Computed values

According to r²SCAN, Cs2 F6 Pb1 (P-3m1, trigonal) (under an applied pressure of 1.5 GPa) (remark: without LO-TO splitting) has a highest Γ-point phonon frequency of 509 1/cm.